{"compound": "amorphous InGaZnO4", "system": "O atom (bonded to 1 In, 1 Ga and 2 Zn; to 1 In, 1 Ga and 1 Zn without the defect; 3.53 Å from the defect) at an O vacancy (charge 0; the missing O was bonded to 2 In and 1 Ga; nearest metals In at 1.9 Å, In at 1.9 Å, Ga at 3.0 Å, In at 3.1 Å and Ga at 3.5 Å)", "method": "HSE06 on r²SCAN geometries", "remark": "such values missed their lab check; a learned potential made the glass", "C_Q(¹⁷O) [MHz]": 3.68}